formula	space group	functional	net magnetic moment μ [Bohr magnetons per atom]
La6GeSb2	No. 38	r²SCAN+rVV10	0.22